Simulation summary

A defect pair of germanium incorporated on the silicon sublattice and germanium incorporated on the silicon sublattice in β-Si₃N₄ (net magnetization 1 μB (q = -1), 0 μB (q = -2), metastable geometry for q = -2) was studied in HISS + one-dimensional multiphonon theory with HSE06 coupling (remark: one charge is never the lowest (negative U); such values missed their lab check badly, and real capture can be far faster), where its direct multiphonon electron capture cross-section at room temperature, charge state -1 equals 3.4e-18 cm². A defect pair of a hydrogen interstitial defect and the oxygen vacancy in HfSiO₄ (I4₁/amd) (q = +1) was studied in r2SCAN meta-GGA (remark: such values missed their lab check; the H fills the vacancy), where its ΔEB(O 1s) w.r.t. perfect bulk (initial-state approx., 1 atom, 4.2 Å from defect center) equals 0.64 eV and its mean initial-state O 1s binding energy shift of 2 atoms at 4.3 Å from the defect centre, relative to the pristine crystal equals 0.46 eV. the reaction MoOBr* → MoO* + Br* on Si-terminated Mo5Si3(110) was studied in rev-vdW-DF2 (remark: this method missed its lab check; the barrier may be too low, as DFT didn't follow the whole path), where its intrinsic activation energy of the surface step, from the adsorbed reactant equals 1.19 eV. A defect pair of lithium incorporated on the aluminum sublattice and boron incorporated on the aluminum sublattice in AlN (charge 0, spin 1, about C1 symmetry, nucleus: Al with 4 N at 1.87 to 1.91 Å, 3.03 Å from the atom with the most spin) was studied in DD-PBE0 on HSE06 geometries (remark: the isotropic part lacks core polarization), where its isotropic ²⁷Al HFCC equals -14.0 MHz and its ²⁷Al dipolar hyperfine coupling b (A∥ = a_iso + 2b) equals 0.56 MHz. diffusion of the interstitial O along the coincidence interface of tetragonal MoSi2(110) with Si-terminated 3C-SiC(111) (domain-matched at 4:9 surface unit cells, 0.1° twist, SiC carrying strains of -2% and -2.3%) was studied in GGA-PBEsol (remark: the same calculation in r2SCAN missed its lab check; an idealized interface), where its segregation energy relative to the same defect in bulk MoSi₂ (negative = favourable) equals -4.03 eV. Within HSE06 at r2SCAN's lattice, a defect pair of a nickel interstitial defect and an aluminum substitutional in Si (charge -1, Cs symmetry, atom: the defect's Al, with 4 Si and 1 Ni as neighbours) is found to have an Einstein wavenumber ν̃_E in the stiffest direction with the remaining atoms held fixed (supercell of 64 sites, one k-point) of 410 1/cm. gaseous S(NEtMe)2⁻ (doublet, in loosely held pieces, anion of: bis(ethylmethylamido)sulfur) was studied in ωB97X-D3(BJ) (remark: the ion is at best metastable), where its Hirshfeld atomic charge of S equals -0.47 e and its Hirshfeld spin density on S equals 0.03. Within G0W0@ωB97X-D3(BJ)//ωB97X-D3(BJ), gaseous Fe(allyl) (name: (allyl)iron) (remark: not checked against measurements; a ground state's spin is unsure) is found to have an EB of occupied level 1 (numbered from the HOMO, degenerate levels grouped) of 6.8 eV, an EB of occupied level 2 (numbered from the HOMO, degenerate levels grouped) of 7.7 eV, an EB of occupied level 3 (numbered from the HOMO, degenerate levels grouped) of 8.5 eV, an EB of occupied level 4 (numbered from the HOMO, degenerate levels grouped) of 8.5 eV, an EB of occupied level 5 (numbered from the HOMO, degenerate levels grouped) of 11.3 eV and an EB of occupied level 6 (numbered from the HOMO, degenerate levels grouped) of 11.9 eV. Diffusion of interstitial oxygen in NbB₂ (P6/mmm) was studied in r2SCAN+rVV10 on rescaled r2SCAN geometries (remark: not checked against measurements; the real crystal is probably full of vacancies, unlike this ideal one), where its migration energy Em within the (001) plane excluding ZPE equals 0.94 eV and its migration energy Em within the (001) plane including r2SCAN ZPE equals 0.90 eV. Within LAK on r2SCAN geometries, a Ga atom (bonded to 5 O at 1.90 to 1.97 Å) in amorphous gallium zinc oxide with an atomic Ga:Zn ratio of 5:1 (quenched structure 3, no defects) (remark: such values missed their lab check; a learned potential made the glass) is found to have a ⁷¹Ga quadrupole coupling C_Q (eQV_zz/h) of 18.2 MHz. Within r2SCAN molecular dynamics, the recoil ejection of Ru from the surface of pristine ruthenium (101̄0) surface (velocity given to the outermost Ru at 25° to the outward normal, random open azimuth, bonded to the surface through 8 Ru–Ru bonds, 0.92 nm² cell, T = 0 K) (remark: this method missed its lab check on differences between elements' cohesive energies; r2SCAN probably overstates the slab's magnetism; a weaker kick sends it skimming sideways, and might free it in the end; from the kinematics of one elastic head-on hit from behind, so not a sputtering threshold) is found to have a He ion energy at which the maximum energy transfer equals the threshold recoil energy of 73.5 eV, a Ne ion energy at which the maximum energy transfer equals the threshold recoil energy of 19.4 eV, an Ar ion energy at which the maximum energy transfer equals the threshold recoil energy of 13.3 eV, a Kr ion energy at which the maximum energy transfer equals the threshold recoil energy of 10.9 eV, a Xe ion energy at which the maximum energy transfer equals the threshold recoil energy of 11.0 eV and an electron energy Ee required to produce the threshold recoil in a head-on elastic collision of 365 keV. Within GGA-PBEsol, monoclinic ZrO₂ (P21/c) missing 1.56% of its O atoms, with the resulting vacancies uncompensated (sharing the in-plane lattice of the polar phase's (111) film at 0% biaxial strain, in the orientation where its own energy is lowest, Zr₃₂O₆₃ computational cell) (remark: not checked against measurements; the monoclinic phase is strongly distorted) is found to have a relative energy with respect to the ferroelectric Pca2_1 film of 41.1 meV per formula unit.